Simulation summary

crystal, case, method, remark, result
a-InGaZnO (In:Ga:Zn = 1:3:2), "O atom (bonded to 1 In, 1 Ga and 2 Zn; 2.93 Å from the defect) at interstitial H (charge -1; as a hydroxyl; nearest metals Ga at 2.4 Å, Zn at 2.4 Å, In at 2.7 Å, Ga at 3.0 Å and Ga at 3.0 Å)", r2SCAN meta-GGA, "such values missed their lab check; a learned potential made the glass; metals trap two of the electrons, and in HSE06 such forms are almost never as stable as charge +1", C_Q(¹⁷O) 3.70 MHz; electric field gradient asymmetry parameter 0.17
amorphous Ga2O3 (a-Ga2O3), "O atom (bonded to 3 Ga; to 4 Ga without the defect; 3.03 Å from the defect) at interstitial H (charge +1; as a hydroxyl; nearest metals Ga at 2.3 Å, Ga at 2.3 Å, Ga at 2.5 Å, Ga at 2.5 Å and Ga at 3.1 Å)", HSE06 on r2SCAN geometries, such values missed their lab check; a learned potential made the glass, C_Q(¹⁷O) -4.44 MHz
amorphous In-Ga-Zn oxide (In:Ga:Zn = 5:1:3), "O atom (bonded to 4 In; 3.06 Å from the defect) at an O vacancy (charge 0; the missing O was bonded to 2 In, 1 Ga and 1 Zn; nearest metals In at 1.7 Å, In at 1.9 Å, Zn at 2.6 Å, Ga at 3.2 Å and Ga at 3.3 Å)", LAK on r2SCAN geometries, "such values missed their lab check; a learned potential made the glass; the sign means little, as η is near 1", C_Q(¹⁷O) 1.61 MHz
amorphous indium-gallium oxide (1:2 In:Ga), "O atom (bonded to 2 In and 1 Ga; 2.11 Å from the defect) at an O vacancy (charge +2; the missing O was bonded to 1 In and 2 Ga; nearest metals In at 2.1 Å, Ga at 2.2 Å, Ga at 2.4 Å, Ga at 3.0 Å and Ga at 3.7 Å)", HSE06 on r2SCAN geometries, such values missed their lab check; a learned potential made the glass; includes a lasting rearrangement of the glass, C_Q(¹⁷O) 5.75 MHz